PBEsol predicts that V(C)[0] (5-fold site) in Al3GdC3 (P63/mmc) (42-atom cell) has an electronic density of states near the Fermi level (within about 0.4 eV) of 0.135 states/eV per atom, a spin polarization P close to the Fermi level of -14.20 %, a net magnetic moment of the simulation cell (spin only) of 42.57 μB and a maximum local spin moment of 6.931 μB.

HSE06 gives V3Ti4C3N4 (R3m) an electronic density of states near the Fermi level (within about 0.4 eV) of 0.339 states/eV per atom.

HISS predicts that AuTi3C (Pm-3m) has an electronic density of states near the Fermi level (within about 0.4 eV) of 0.270 states/eV per atom.

r2SCAN gives S(N) (next to 1 Mo and 5 Sc) in MoSc3N4 (P2/c) (1 in 16) an electronic density of states near the Fermi level (within about 0.4 eV) of 0.203 states/eV per atom.

PBEsol gives V(Co)[0] (next to 6 Co, 4 Ga and 4 Ge) in Ga2Co3Ge (Cmmm) (24-atom cell) an electronic density of states near the Fermi level (within about 0.4 eV) of 0.619 states/eV per atom, a spin polarization P close to the Fermi level of 6.09 %, a net magnetic moment of the simulation cell (spin only) of 2.879 μB and a maximum local spin moment of 0.549 μB.

r2SCAN predicts that Y3Cu4Si4 (C2/m) has an electronic density of states near the Fermi level (within about 0.4 eV) of 0.220 states/eV per atom.

LDA predicts that a neutral Nb-on-Te antisite in Nb3Te2 (I4/mmm) (25-atom cell) has an electronic density of states near the Fermi level (within about 0.4 eV) of 0.688 states/eV per atom.

PBEsol gives PdCo2Fe2Ni2 (Pm) an electronic density of states near the Fermi level (within about 0.4 eV) of 1.179 states/eV per atom, a spin polarization P close to the Fermi level of -52.47 %, a maximum local spin moment of 2.601 μB and an energy of mixing ΔE_mix (reference states: Ni2Fe2Co3 and Ni2Fe2Pd3, both in space group R3m) of 29.68 meV per atom.

HISS+SOC predicts that TaSnS3Se (P3m1) (remark: doubtful) has an electronic density of states near the Fermi level (within about 0.4 eV) of 0.231 states/eV per atom.

r2SCAN gives V(Ir)[0] (8-fold site) in AgIr3Sc4 (P4/mmm) (32-atom cell) an electronic density of states near the Fermi level (within about 0.4 eV) of 0.527 states/eV per atom.

HSE06 predicts that ordered Zn0.5Cd0.5WSe4 (P2) has an electronic density of states near the Fermi level (within about 0.4 eV) of 0.211 states/eV per atom.

r2SCAN predicts that ordered SrCuSb0.75As0.25 (I4mm) has an electronic density of states near the Fermi level (within about 0.4 eV) of 0.098 states/eV per atom and an energy of mixing ΔE_mix (reference states: SrCuAs and SrCuSb, both in space group P4/nmm) of 0.930 meV per atom.

r2SCAN predicts that V(B)[0] in Ru2CaBGe2 (P4/mmm) (24-atom cell) has an electronic density of states near the Fermi level (within about 0.4 eV) of 0.306 states/eV per atom.

HSEsol predicts that vanadium substituting for Ti in δ′-Ti2N (25% V) has an electronic density of states near the Fermi level (within about 0.4 eV) of 0.341 states/eV per atom.

PBEsol gives Ir(i)[0] in Al5Cu3Ir2 (C2/m) (30-atom cell) an electronic density of states near the Fermi level (within about 0.4 eV) of 0.324 states/eV per atom.

PBEsol gives TaCaGe (P4/nmm) an electronic density of states near the Fermi level (within about 0.4 eV) of 0.578 states/eV per atom.

r2SCAN gives V(In)[0] (site 2 of 4) in SnIn9Mg2 (P4/mmm) (24-atom cell) an electronic density of states near the Fermi level (within about 0.4 eV) of 0.420 states/eV per atom.

r2SCAN gives Ta substituting for Hf (3-fold site) in Hf4BiAsP2 (P-6m2) (1 in 16) an electronic density of states near the Fermi level (within about 0.4 eV) of 0.246 states/eV per atom.

r²SCAN+D3(BJ) predicts that Na(Ca) (next to 12 Au and 2 Ca) in BiAu3Ca2 (P6/mmm) (1 in 12) (remark: doubtful) has an electronic density of states near the Fermi level (within about 0.4 eV) of 0.342 states/eV per atom.

PBEsol gives Ag3Co5 (P3m1) an electronic density of states near the Fermi level (within about 0.4 eV) of 0.921 states/eV per atom, a spin polarization P close to the Fermi level of -63.54 % and a maximum local spin moment of 1.742 μB.

PBEsol predicts that Ge(As)[0] (8-fold site) in Hf2GeAs3 (P-4m2) (24-atom cell) has an electronic density of states near the Fermi level (within about 0.4 eV) of 0.298 states/eV per atom.

PBEsol predicts that Al(Pt) (11-fold site) in hexagonal Pt2Si (16.7% Al) has an electronic density of states near the Fermi level (within about 0.4 eV) of 0.235 states/eV per atom.

PBEsol predicts that v(C)[0] (next to 3 Hf and 3 Ta) in VTa3Hf2C6 (C2/m) (36-atom cell) has an electronic density of states near the Fermi level (within about 0.4 eV) of 0.324 states/eV per atom.

r2SCAN gives Ag(Pd) in PdV6Sb (Pm-3) (1 in 4) an electronic density of states near the Fermi level (within about 0.4 eV) of 1.044 states/eV per atom, a spin polarization P close to the Fermi level of -6.43 %, a net magnetic moment of the simulation cell (spin only) of 12.89 μB and a maximum local spin moment of 0.475 μB.

HSE06 gives Cd(Cu) (next to 2 Co, 6 Cu and 6 Ti) in Cu3CoTi4 (P4mm) (1 in 12) an electronic density of states near the Fermi level (within about 0.4 eV) of 0.508 states/eV per atom.

r2SCAN gives Sn(Al) in AlAgRuMo5 (Pmm2) (1 in 4) an electronic density of states near the Fermi level (within about 0.4 eV) of 0.602 states/eV per atom.

HSE06 gives Mg(In) in InYb3C (Pm-3m) (1 in 8) (remark: doubtful) an electronic density of states near the Fermi level (within about 0.4 eV) of 1.184 states/eV per atom.

r2SCAN gives V(Pt)[0] (4-fold site) in Sn4Pt3RhCa2 (P-4m2) (30-atom cell) an electronic density of states near the Fermi level (within about 0.4 eV) of 0.438 states/eV per atom.

vdW-DF-cx+U gives H(O) (next to 2 Cu) in CuSr2O3 (Immm) (16.7% H) an electronic density of states near the Fermi level (within about 0.4 eV) of 0.178 states/eV per atom.

HSE06 predicts that a neutral Mg-on-Zn antisite in MgLaZn2In (I-4m2) (25-atom cell) has an electronic density of states near the Fermi level (within about 0.4 eV) of 0.447 states/eV per atom.

r2SCAN gives Zn(Al) (site 1 of 2) in AlGaMn (Amm2) (1 in 12) an electronic density of states near the Fermi level (within about 0.4 eV) of 0.453 states/eV per atom, a spin polarization P close to the Fermi level of -22.74 %, a net magnetic moment of the simulation cell (spin only) of 24.04 μB and a maximum local spin moment of 2.503 μB.

HISS gives V(Ga)[0] in GaPdF6 (P-1) (32-atom cell) an electronic density of states near the Fermi level (within about 0.4 eV) of 0.144 states/eV per atom.